DFT results

compound & space group & system & method & remark & result \\
\hline
4H-SiC & P6$_3$mc, #186 & N–C defect pair (N$_{i}$–C$_{i}$), 4H polytype, +1 charge state, Si site with 4 C neighbors at 1.89–1.90 Å and C site with 4 Si neighbors at 1.88–1.90 Å & DFT (r2SCAN) & - & Bader charge of C (mean over 2 atoms 2.7 Å from the defect's centre) -2.77 e; Bader charge of C (mean over 2 atoms 3.1 Å from the defect's centre) -2.70 e; Bader charge of C (one atom 3.2 Å from the defect's centre) -2.72 e; Bader charge of Si (mean over 2 atoms 3.2 Å from the defect's centre) 2.75 e; Bader charge of C (mean over 2 atoms 3.5 Å from the defect's centre) -2.74 e; Bader charge of Si (one atom 3.9 Å from the defect's centre) 2.73 e \\
amorphous In-Ga-Zn-O (In:Ga:Zn = 1:1:2) & - & In atom (neighbours O at 2.06, 2.15, 2.19, 2.23, 2.25 and 2.34 Å; nearest metal Zn at 3.01 Å; 4.73 Å from the defect) at an O vacancy (charge +1; the missing O was bonded to 2 In and 2 Zn; nearest metals In at 2.0 Å, Zn at 2.0 Å, In at 2.5 Å, Zn at 2.6 Å and Zn at 3.5 Å) & LAK on r2SCAN geometries & a learned potential made the glass; this form is never the stable one in HSE06 & net s spin on the atom (in its PAW sphere) 0.002 electrons; net p spin on the atom (in its PAW sphere) 0.000 electrons; net d spin on the atom (in its PAW sphere) 0.001 electrons \\
the transition state of the gas-phase ligand exchange TaBr5 + AlH3 → TaHBr4 + AlH2Br & - & singlet path, step 2 of 2 & ωB97X-D3(BJ) & - & Ta-Br distance (bond that the reaction breaks) 2.72 Å; Ta-Br Mayer bond order (bond that the reaction breaks) 0.55; Al-H distance (bond that the reaction breaks) 1.88 Å; Al-H Mayer bond order (bond that the reaction breaks) 0.24; Ta-H distance (bond that the reaction forms) 1.79 Å; Ta-H Mayer bond order (bond that the reaction forms) 0.67 \\
ordered Hf$_{0.5}$Zr$_{0.5}$O$_2$ & Pc, #7 & Hf-site Ga (Ga$_{Hf}$), polar orthorhombic phase, Hf and Zr in alternate (001) planes, charge -2, spin 1/2, about C1 symmetry, nucleus: O with 2 Zr at 2.11 to 2.17 Å, 1 Hf at 2.18 Å and 1 Ga at 2.28 Å, 2.28 Å from the atom with the most spin & hybrid DFT (HSE06) & this charge is never the stable one & isotropic ¹⁷O hyperfine coupling a -84.1 MHz; axial ¹⁷O hyperfine coupling b (A∥ = a + 2b) -5.68 MHz; quadrupole coupling eQVzz/h of ¹⁷O 0.73 MHz; field-gradient asymmetry η 0.75; net spin on the atom (in its Voronoi cell) 0.057 electrons; net s spin on the atom (in its PAW sphere) 0.009 electrons \\
the gas-phase dissociation WO2(NMe2)⁺ → WO2 + NMe2⁺ & - & - & ωB97M-V//ωB97X-D3(BJ) & not checked against measurements; spin-contaminated; a ground state's spin is unsure; the ion is taken intact, though it has a lower isomer & dissociation energy at 0 K 4.88 eV \\
the gas-phase dissociative electron attachment e⁻ + CoCp(PH3) → Co(PH3) + Cp⁻ & - & - & B2GP-PLYP-D3(BJ)//ωB97X-D3(BJ) & not checked against measurements; a ground state's spin is unsure & thermochemical threshold energy at 0 K 2.24 eV \\
amorphous In-Ga-Zn oxide (In:Ga:Zn = 2:1:3) & - & O atom (bonded to 2 In and 1 Zn; 3.00 Å from the defect) at interstitial H (charge -1; as a hydroxyl; nearest metals Zn at 2.3 Å, Zn at 2.4 Å, Zn at 2.5 Å, In at 2.5 Å and Zn at 2.7 Å) & DFT (r2SCAN) & such values missed their lab check; a learned potential made the glass; it may ionize in a larger cell; metals trap two of the electrons, and in HSE06 such forms are almost never as stable as charge +1; includes a lasting rearrangement of the glass & quadrupole coupling C_Q of ¹⁷O 4.22 MHz; field-gradient asymmetry η 0.75 \\
MoI(a) → Mo(a) + I(a) step on a hexagonal MoSi$_2$(10-11) slab terminated by Si & - & - & harmonic transition-state theory on rev-vdW-DF2 & this method missed its lab check on barriers; the surface itself rearranges; the saddle is mainly another motion than the bond's breaking & log10 of the forward rate constant in s⁻¹ (200 °C) 1.3; log10 of the forward rate constant in s⁻¹ (300 °C) 3.3; log10 of the forward rate constant in s⁻¹ (400 °C) 4.6; log10 of the backward rate constant in s⁻¹ (300 °C, per site at unit coverages) 8.6 \\
amorphous In-Ga-Zn-O (In:Ga:Zn = 1:2:1) & - & Ga atom (with a share of the trapped electrons; neighbours O at 1.87, 1.88 and 1.93 Å; nearest metal In at 2.56 Å; 4.06 Å from the defect) at interstitial H (charge -1; as a hydroxyl; nearest metals Zn at 2.3 Å, Ga at 2.4 Å, Zn at 2.9 Å, In at 2.9 Å and Ga at 3.0 Å) & HSE06 ΔSCF on r2SCAN geometries & not checked against measurements; a learned potential made the glass; metals trap two of the electrons, and in HSE06 such forms are almost never as stable as charge +1; includes a lasting rearrangement of the glass; without the cell's charged background, about 0.2 eV higher per unit of positive charge & core-level Ga 2p binding-energy shift (relative to its element's mean in the defect-free film) -0.52 eV \\
[HfF$_3$(OH)$_3$]²⁻ anion in water & - & octahedral structure, 2S + 1 = 1 & B3LYP-D4/C-PCM with no outer waters & - & O-H bond length of the most positive H 0.967 Å; zero-point energy 106.5 kJ/mol; coordination number of Hf 6 \\
single rhodium atom on the (111) face of copper & - & - & r2SCAN+rVV10 & functionals disagree on its spin & distance to the nearest Cu atom (at its lowest site) 2.40 Å; height above the clean surface's outermost atom (at its lowest site) 1.84 Å; Bader charge (at its lowest site) -0.13 e; magnitude of its Hirshfeld spin moment (at its lowest site) 1.10 μB; energy in the hcp hollow less that in the fcc hollow 0.028 eV \\
reaction 3 Rh(CH2CHCH2)(CO)2(g) + 4 SiH3N(CH3)2(g) → Rh3Si4(s) + 3 CH3CHCH2(g) + 4 HN(CH3)2(g) + 6 CO(g) + 5/2 H2(g) & - & - & ωB97M-V with measured sublimation enthalpies and rev-vdW-DF2's formation energy of the solid & this method missed its lab check & reaction enthalpy at 298 K -5.51 eV \\
the bcc Mo(110) / 7.8 C atoms per nm² / fcc Cu(111) junction & - & listed from the bottom up, matched at 11:14 surface cells, strained by up to 1.7%, each crystal's close-packed rows turned from the last one's by 4° & DFT (r2SCAN) & an idealized interface; a lower structure may exist & mean Bader charge of the interlayer's C atoms -1.47 e; shortest C-Cu distance 2.07 Å; shortest C-Mo distance 1.99 Å \\
the reaction CH3C* + O* → CH2C* + OH* on Mo(110) & - & - & rev-vdW-DF2 & - & C-H distance in the transition state (breaking bond) 1.56 Å; H-O distance in the transition state (forming bond) 1.21 Å; magnitude of the transition state's imaginary frequency (rigid slab) 1315 cm-1; net Bader charge on the adsorbate in the transition state -1.76 e; zero-point correction to the forward barrier -0.13 eV \\
hydroxylated monoclinic ZrO2(-111), with 4.5 bridging OH per nm² & - & etch step *Zr + *OH + HF(g) → *Zr-F + H2O(g) (HF turning OH into H2O), 1.33 nm² cell & rev-vdW-DF2//r2SCAN+rVV10 & not checked against measurements; no saddle was found; the barrier from the intact adsorbed state is unknown & overall barrier (largest rise from any state to a later one, desorption included) 1.11 eV \\
diamond cubic Si & - & Pt–Al defect pair (Pt$_{Si}$–Al$_{Si}$), charge 0, spin 1/2, about C1 symmetry, nucleus: Pt with 3 Si at 2.34 to 2.35 Å and 1 Al at 2.44 Å, part of the defect, 2.35 Å from the atom with the most spin & PBEsol on HSE06 geometries & transition-metal guests' couplings missed their lab check; the orbital term is left out, and may be large & axial ¹⁹⁵Pt hyperfine coupling b (A∥ = a + 2b) 196 MHz \\
reaction [Ga(H$_2$O)$_6$]³⁺ + CH$_4$N$_2$S ⇌ [Ga(CH$_4$N$_2$S)(H$_2$O)$_5$]³⁺ + H$_2$O in aqueous solution & - & ligand, in any protonation state: thiourea & PBE0-D3(BJ)/SMD//B3LYP-D4 with no outer waters & the same calculation in ωB97M-V/SMD missed its lab check; the method's mean absolute error on like measurements is 8.8 log units & log10 of the binding constant at 25 °C 0.2 \\
gaseous SiH3Br & - & - & PBE0-D3(BJ) & - & Si-H distance 1.48 Å; Si-Br distance 2.22 Å \\
NMe3 adsorbed on hydroxylated monoclinic HfO2(-111), with 2.3 terminal OH and 2.3 bridging OH per nm² & - & 0.76 intact molecules per nm² & r2SCAN+rVV10 & - & deformation energy of the surface 0.27 eV; deformation energy of the adsorbate 0.07 eV; interaction energy of the deformed adsorbate and surface -1.76 eV; nonlocal dispersion term of the adsorption energy -0.44 eV \\
a single Ir adatom at an A step (with a square microfacet), with Mg in every second site of its edge, of Ir(111) & - & - & transition-state theory on PBEsol with r2SCAN+rVV10's prefactor & the same calculation in r2SCAN+rVV10 missed its lab check on barriers; the adatom is metastable, as it's lower once it enters or rearranges the surface; the added element's arrangement is assumed & rate per path of descending the step by a hop (25 °C) 1.2e-09 s⁻¹; rate per path of descending the step by a hop (100 °C) 2.2e-05 s⁻¹; rate per path of descending the step by a hop (250 °C) 1.7 s⁻¹; rate per path of descending the step by a hop (400 °C) 840 s⁻¹ \\
dried amorphous SiO2, with strained, exposed Si and 1.4 free OH per nm² & - & O atom (in C4H10O3P; bonded to P, and to Si of the surface) of reacted BuPO3H2 (split into C4H10O3P (on Si) and H (on O)), coverage 0.69 per nm² & r2SCAN+rVV10 & one small patch, and a learned potential made the glass; the surface is metastable, as it has a lower form; other products may be lower & bond length O-P 1.59 Å; bond length O-Si (to the surface) 1.65 Å; height above the adsorbate-free surface's top heavy atom -0.1 Å \\
amorphous In-Ga-Zn-O (In:Ga:Zn = 4:2:3) & - & In atom (bonded to 5 O at 2.03 to 2.19 Å), no defects, quench #4 & HSE06 on r2SCAN geometries & such values missed their lab check, which had only other elements; a learned potential made the glass; the sign means little, as η is near 1 & quadrupole coupling C_Q of ¹¹⁵In 364 MHz \\
gas-phase dissociative electron attachment e⁻ + RhCp(CO)(py) → Rh(CO)(py)⁻ (rearranged) + Cp & - & py: pyridine & B2GP-PLYP-D3(BJ)//ωB97X-D3(BJ) & not checked against measurements & thermochemical threshold energy at 0 K 1.53 eV \\
•Si≡SiO2 dangling-bond center close to the interface between SiO$_2$ and (110)-oriented Si$_{0.75}$Ge$_{0.25}$ biaxially strained to Si & - & 1.4 Å into the amorphous SiO2 from interface 1, total charge 0, reaction: Si• + H2 → Si-H + H & HISS + transition-state theory with a kT/h prefactor & one path at one site in one model; the released atom ends up bonded, not free; the same calculation in HSE06 missed its lab check & log10 of the zero-point-corrected forward rate per second (at 125 °C) 3.8; log10 of the zero-point-corrected forward rate per second (at 400 °C) 7.7; log10 of the zero-point-corrected reverse rate per second (at 125 °C) 4.3; log10 of the zero-point-corrected reverse rate per second (at 400 °C) 8.1 \\